First-principles data

| crystal | symmetry | system | method | remark | result |
|---|---|---|---|---|---|
| isolated H adatom on Mo(211) | - | - | transition-state theory on RPBE with r²SCAN+rVV10's prefactor | the same calculation in r2SCAN+rVV10 missed its lab check on barriers | hopping rate per path in the easiest direction at 25 °C 1.4e+07 s⁻¹; hopping rate per path in the easiest direction at 100 °C 2.2e+08 s⁻¹; hopping rate per path in the easiest direction at 250 °C 5.2e+09 s⁻¹; hopping rate per path in the easiest direction at 400 °C 3.1e+10 s⁻¹ |
| gaseous SF4Cl | - | name: chlorotetrafluorosulfur | G0W0@ωB97X-D3(BJ)//ωB97X-D3(BJ) | not checked against measurements | ionization energy of occupied level 13, counted from the highest, degenerate levels grouped 21.2 eV; ionization energy of occupied level 14, counted from the highest, degenerate levels grouped 25.0 eV; ionization energy of occupied level 15, counted from the highest, degenerate levels grouped 27.0 eV; ionization energy of occupied level 16, counted from the highest, degenerate levels grouped 38.1 eV; ionization energy of occupied level 17, counted from the highest, degenerate levels grouped 39.1 eV |
| an O vacancy near the interface of HfO2/SiO2 on Si0.75Ge0.25(001) strained to Si | - | 2.6 Å into the amorphous SiO2 from interface 1, the upper (001) face of Si0.75Ge0.25 against SiO2, total charge 0, reaction: among the atoms of Si-Si + HF, a step that breaks F-H and forms Hf-O, O-Hf, Si-H and Si-F | r²SCAN + transition-state theory with a kT/h prefactor | one path at one site in one model; a more direct path may be much lower; the reactants have a lower arrangement; not checked against measurements | log10 of the forward rate constant (s⁻¹) from the ZPE-corrected barrier at 125 °C 6.0; log10 of the forward rate constant (s⁻¹) from the ZPE-corrected barrier at 400 °C 9.0 |
| near-interface interstitial H atom in the HfO2-on-GaN(0001) stack | - | in GaN, 5.1 Å from interface 2 on its N face (000-1) facing HfO2, relaxed with 1 N bond(s) at charge +1 and 3 Ga bond(s) at charge -1 | HSE06 | one site in one model; this method missed its lab check; includes rebonding | configuration-coordinate difference ΔQ between the +1 and -1 charge states 12.2 amu^½ Å |
| gas-phase dissociative ionization e⁻ + CoCp(SMe2) → CoCp + Me2S⁺ + 2 e⁻ | - | - | PBE0-D3(BJ)//ωB97X-D3(BJ) | not checked against measurements | reaction threshold energy from thermochemistry at 0 K 9.90 eV |
| reaction cyclo[C(CH3)(NCH3)N(CH3)Si]* → SiN(C(CH3)(NCH3))(CH3)* on Ni(111) | - | - | optB88-vdW//rev-vdW-DF2 | the same calculation in rev-vdW-DF2 missed its lab check; a bond is so stretched that an adsorbate may be little more than its pieces; the saddle has no imaginary mode on a rigid slab | Ea from the adsorbed reactant 0.01 eV |
| pristine (001) facet of monoclinic-phase ZrO2 | - | ordered monolayer of the amine C8H19N (R-NH2 → RNH2*, R = octyl) | r²SCAN+rVV10 on rev-vdW-DF2 geometries | this kind of calculation missed its lab check; at one density or more, includes a rearrangement of the surface | more stable of the coverages 2.48 and 3.73 by energy per molecule 2.48 molecules/nm² |
| a 4-atom Sn cluster on Ir(111) | - | lowest heaped or upright form | r²SCAN+rVV10 | - | r_min(Sn-Sn) within the cluster 2.94 Å; shortest interatomic distance to Ir in the surface 2.56 Å; cluster net charge from Bader analysis 1.69 e; total Hirshfeld spin moment of the cluster 0.0 Bohr magnetons; cluster adhesion energy referenced to the unrelaxed gas-phase cluster in its supported shape (positive means bound) 9.97 eV |
| β-Si3N4(0001) with 6.0 NH2 and 6.0 NH per nm² | - | band of the rock of NH2 bonded to Si (mixed with the Si-N stretch of NH2 bonded to Si; motion of the slab's own bonds; the lower in wavenumber of 2 such; one mode per cell) at the reacting site after the step N-H* + HfBr4 → N-HfBr3* + HBr, 1.5 nm² cell | rev-vdW-DF2 | not checked against measurements; the product may have lower forms; less sure, as it couples to atoms that were held | out-of-plane IR intensity per cell 0.0 km/mol |
| a bilayer of PtSSe (Se-Pt-S from the bottom) on PtSSe (S-Pt-Se from the bottom) midway between AbC AbC and AbC BcA stacking | - | sites lettered from the bottom, anions in capitals | rev-vdW-DF2 | not checked against measurements; sensitive to the choice of valence shells | interlayer sliding energy measured from the AbC AbC registry 29.67 meV per unit cell; vdW gap d_vdW (atomic plane to atomic plane) 3.151 Å |
| α-Al2O3 | R-3c | Ge on Al's site next to Hf on Al's site, charge +1, spin 1/2, about C3 symmetry, nucleus: Al with 6 O at 1.81 to 2.03 Å, 3.77 Å from the atom with the most spin, mean of 3 alike | DD-PBE0 on HSE06 geometries | this charge is never the stable one | e²qQ/h of ²⁷Al 3.71 MHz; Voronoi spin population of the atom 0.003 electrons |
| amorphous InGaZnO4 with 6.9 OH per nm² | - | C atom (in C12H29N3Ta; bonded to N and 3 C) of the adsorbed product of the step O-H* + Ta(NtBu)(NEt2)3 → O-Ta(NtBu)(NEt2)2* + HNEt2, coverage 0.86 per nm² | r²SCAN ΔSCF on r²SCAN+rVV10 geometries | its lab check passed, but had no case like this; one small patch, and a learned potential made the glass; the surface is metastable, as it has a lower form; the product may have lower forms | C 1s binding energy (referenced to the vacuum level of the adsorbate-free surface, calibrated to one measured line) 290.31 eV |
| WSe2 | - | selenium recoil atom, 2H polytype, 3-fold W-coordinated, 150-atom supercell at 0 K, r2SCAN+rVV10 lattice constants, recoil along [-0.18 -0.82 1 0.12], 50° from the nearest bond direction, impact parameter 0.8 Å to the W atom 4.1 Å ahead, single trajectory at a 51.4 eV recoil | r²SCAN molecular dynamics | - | PKA displacement at t = 61.3 fs 3.08 Å; PKA displacement at t = 91.77 fs 3.37 Å; PKA displacement at t = 139.07 fs 3.09 Å; PKA displacement at t = 205.62 fs 2.14 Å; PKA displacement at t = 311.57 fs 1.67 Å; PKA displacement at t = 463.52 fs 0.26 Å |
| diffusion of Nb along the Cu(111)–β-Si3N4(0001) coincidence boundary | - | 9:1 coincidence cell, rotation angle 0°, Si3N4 strained by -0.3% and -0.3% | PBEsol | the same calculation in r2SCAN missed its lab check; an idealized interface | E(substitutional Nb) − E(most stable Nb state there) 0.12 eV; excess energy of the Nb_Cu–V_Cu defect complex over the most favorable Nb state there 0.00 eV; ΔE_int for Nb (interstitial or interstitialcy, relative to the most stable Nb state there) 0.47 eV |
| otherwise H-covered diamond(110) | - | reaction H(g) + CH3* → CH2* + H2(g) (abstraction by a radical) at a surface C atom, a neighbouring C bears H, 1.07 nm² cell | r²SCAN+rVV10 | - | R(H-H) in the transition-state geometry, new bond 0.98 Å; R(C-H) in the transition-state geometry, bond broken 1.31 Å; minimum possible magnitude of the imaginary frequency at the saddle point 1125 1/cm |
| Cu2O | Pn-3m | Zn on Cu's site next to interstitial H, in its lowest form at each charge | DD-r²SCAN | not checked against measurements | relaxation volume for q = -1, EF at the VBM -5.3 Å³; relaxation volume in charge state -1 with the Fermi level at the conduction band minimum -8.7 Å³ |